{"compound": "hexagonal CaIrO₃ (calcium iridate)", "space_group": "P6₃22", "system": "platinum at the iridium position, 1 in 6", "method": "r2SCAN meta-GGA", "ΔE_sub [eV]": 0.59}
{"compound": "MgHg3Zn2Te6", "space_group": "P3m1", "system": "Ga substituting for Hg (site 1 of 3), 1 in 9", "method": "GGA-PBEsol", "remark": "doubtful", "ΔE_sub [eV]": 0.17}
{"compound": "orthorhombic Al₃Au₂PtZr₂Hf", "space_group": "Amm2", "system": "nickel at the gold position, 1 in 8", "method": "PET-OMat-S (machine-learned potential)", "ΔE_sub [eV]": 0.16}
{"compound": "orthorhombic Al₂Ga₃B₃P₈", "space_group": "P222", "system": "silicon at the gallium position (site 2 of 2), 1 in 6", "method": "DFT-LDA", "remark": "doubtful: it includes the strain energy of another functional's geometry", "ΔE_sub [eV]": 0.82}
{"compound": "Y3VO6", "space_group": "R-3", "system": "N substituting for O (site 2 of 2), 1 in 24", "method": "r²SCAN+D3(BJ)-ATM", "remark": "doubtful: it includes the strain energy of another functional's geometry", "ΔE_sub [eV]": 3.41}
{"compound": "tetragonal Ni₂HfSi₂", "space_group": "I4/mmm", "system": "calcium at the hafnium position, 1 in 5", "method": "OFR2", "remark": "doubtful: it includes the strain energy of another functional's geometry", "ΔE_sub [eV]": 0.79}
{"compound": "rhombohedral Zn₅Cd₂S₇", "space_group": "R3m", "system": "phosphorus at the sulfur position (site 5 of 7), 1 in 21", "method": "HSE06 hybrid DFT", "remark": "doubtful: it includes the strain energy of another functional's geometry", "ΔE_sub [eV]": 3.02}
{"compound": "orthorhombic Cd₂Mg₂CsAs₃", "space_group": "Pmmm", "system": "zinc at the cadmium position, 1 in 8", "method": "GGA-PBEsol", "ΔE_sub [eV]": -0.08}
{"compound": "L10 PtCo", "space_group": "P4/mmm", "system": "arsenic at the cobalt position, 1 in 16", "method": "r²SCAN+rVV10", "remark": "doubtful: it includes the strain energy of another functional's geometry", "ΔE_sub [eV]": 0.29}
{"compound": "triclinic K₂MgH₄Cr₂O₁₀", "space_group": "P-1", "system": "tungsten at the chromium position, 1 in 6", "method": "AM05", "remark": "doubtful: it includes the strain energy of another functional's geometry", "ΔE_sub [eV]": -1.20}
{"compound": "tetragonal Rh₂CaP₂", "space_group": "I4/mmm", "system": "gold at the rhodium position, 1 in 10", "method": "r2SCAN meta-GGA", "ΔE_sub [eV]": 1.96}
{"compound": "monoclinic Y₂CaSe₄", "space_group": "P2/m", "system": "tellurium at the selenium position (5-fold site), 1 in 16", "method": "DFT-LDA", "remark": "doubtful: it includes the strain energy of another functional's geometry", "ΔE_sub [eV]": 0.96}
{"compound": "trigonal Al₂Ta₅TiC₄", "space_group": "P-3m1", "system": "vanadium at the tantalum position (site 2 of 3), 1 in 20", "method": "HSE06 hybrid DFT", "ΔE_sub [eV]": 0.35}
{"compound": "cubic MoV₄Zr", "space_group": "F-43m", "system": "niobium at the vanadium position, 1 in 16", "method": "optB86b-vdW", "remark": "doubtful: it includes the strain energy of another functional's geometry", "ΔE_sub [eV]": 0.31}
{"compound": "monoclinic Cu₂NaK₃As₂", "space_group": "Pm", "system": "cadmium at the sodium position, 1 in 4", "method": "PET-OMAD-S (machine-learned potential)", "ΔE_sub [eV]": 0.88}
{"compound": "In2Ga5P3Sb4", "space_group": "P1", "system": "Mg substituting for Ga (site 3 of 5), 1 in 15", "method": "GGA-PBEsol", "ΔE_sub [eV]": 0.41}